DFT results

Formula	Space group	System	Theory	Remark	Result
Cu4LuLa3O4	I4mm, tetragonal	-	PBEsol	-	lowest zone-centre optic mode frequency (negative when imaginary) -44.59 cm^-1
Zn5S2Se3	Imm2, orthorhombic	-	Stillinger-Weber (force field)	-	lowest zone-centre optic mode frequency (negative when imaginary) 74.72 cm^-1
AlGa3PAs3	P3m1, trigonal	-	r2SCAN	-	lowest zone-centre optic mode frequency (negative when imaginary) 53.06 cm^-1
IO2F	Cc, monoclinic	-	PBEsol+D3(BJ)	doubtful: this method may have relaxed the cell to another structure than the given one	lowest zone-centre optic mode frequency (negative when imaginary) 82.32 cm^-1
Ta3HfV2C6	P4mm	-	PBEsol	-	lowest zone-centre optic mode frequency (negative when imaginary) 84.20 cm^-1
MgInAlO4	R3m	-	PET-MAD-S 1.6+D3(BJ) (machine-learned potential)	-	lowest zone-centre optic mode frequency (negative when imaginary) 124.0 cm^-1; directionally averaged lattice thermal conductivity κ_L at 300 K 25.15 W m⁻¹ K⁻¹; κ_lat ⊥ c at 300 K 30.95 W m⁻¹ K⁻¹; c-axis phonon thermal conductivity κ_ph at T = 300 K 13.56 W m⁻¹ K⁻¹; average κ_L at 300 K (isotopically pure) 25.36 W m⁻¹ K⁻¹
Au3BaSi	I4mm, tetragonal	-	PET-MAD-S 1.6 (machine-learned potential)	-	lowest zone-centre optic mode frequency (negative when imaginary) 24.22 cm^-1
Sn2Cu2Ni3Co	Fmmm, orthorhombic	at 6 GPa	PBEsol	-	lowest zone-centre optic mode frequency (negative when imaginary) 78.16 cm^-1